| Crystal | Symmetry | System | Method | Remark | Result |
|---|---|---|---|---|---|
| Ag5InSnSb | Pmm2 | -1.5% biaxial strain in the (001) plane | DFT-PBE | - | electronic density of states near the Fermi level (within about 0.2 eV) 0.319 states/eV per atom |
| NbRuCuAl | Pmmm | +2.4% biaxial strain in the (001) plane | LAK | - | electronic density of states near the Fermi level (within about 0.2 eV) 0.436 states/eV per atom; mean carrier speed at the Fermi energy 5.512 10⁵ m/s |
| Te2W | - | 2D sheet, +2% in-plane biaxial strain | PW91 | - | electronic density of states near the Fermi level (within about 0.2 eV) 0.147 states/eV per atom |
| GeIn | I-4m2, tetragonal | - | DFT (LDA) | - | electronic density of states near the Fermi level (within about 0.2 eV) 0.475 states/eV per atom; mean carrier speed at the Fermi energy 10.72 10⁵ m/s |
| CdO4Sn2Zn | Pmm2, orthorhombic | at p = 3 GPa | r2SCAN+D3(BJ) | - | electronic density of states near the Fermi level (within about 0.2 eV) 0.106 states/eV per atom |
| Cd2SbCl | R-3m | - | DFT-r2SCAN | - | electronic density of states near the Fermi level (within about 0.2 eV) 0.230 states/eV per atom; mean carrier speed at the Fermi energy 6.895 10⁵ m/s |
| BiFe2O6Ru | R3, rhombohedral | - | DFT-PBEsol | doubtful | electronic density of states near the Fermi level (within about 0.2 eV) 0.538 states/eV per atom; spin polarization around the Fermi energy -80.92 %; highest spin magnetic moment among all atomic sites 3.551 Bohr magnetons |
| O5VW | I4mm, tetragonal | - | SCAN | - | electronic density of states near the Fermi level (within about 0.2 eV) 0.318 states/eV per atom |
| N3Nb2V | Immm, orthorhombic | at p = 3 GPa | DFT-PBEsol | - | electronic density of states near the Fermi level (within about 0.2 eV) 0.594 states/eV per atom; spin polarization around the Fermi energy 16.64 %; highest spin magnetic moment among all atomic sites 0.839 Bohr magnetons |
| AsGaInN | Pmm2, orthorhombic | - | PBE+D3(BJ) | - | electronic density of states near the Fermi level (within about 0.2 eV) 0.216 states/eV per atom; mean carrier speed at the Fermi energy 4.561 10⁵ m/s |
| hexagonal close-packed Os | - | - | DFT-r2SCAN | - | electronic density of states near the Fermi level (within about 0.2 eV) 0.565 states/eV per atom; mean carrier speed at the Fermi energy 8.266 10⁵ m/s |
| L21 AlCo2Fe | - | - | DFT-PBE | doubtful | electronic density of states near the Fermi level (within about 0.2 eV) 0.271 states/eV per atom; spin polarization around the Fermi energy 53.43 % |
| CuSe | F-43m, cubic | - | DFT-PBEsol | - | electronic density of states near the Fermi level (within about 0.2 eV) 0.777 states/eV per atom; mean carrier speed at the Fermi energy 5.471 10⁵ m/s; ΔE relative to P63/mmc -1.49 meV per atom |
| AlAsGaN | P3m1, trigonal | uniaxially strained by +0.75% along [0001] | AM05 | - | electronic density of states near the Fermi level (within about 0.2 eV) 0.106 states/eV per atom |
| AsIrNi | P4/nmm, tetragonal | - | DFT-PBE | doubtful | electronic density of states near the Fermi level (within about 0.2 eV) 0.173 states/eV per atom |
| orthorhombic GeNi | Pnma, orthorhombic | under biaxial strain of -3% in the (010) plane | DFT-PBE | - | electronic density of states near the Fermi level (within about 0.2 eV) 0.299 states/eV per atom; direction-averaged in-plane stress σ_ip (positive for tension) -4.523 GPa |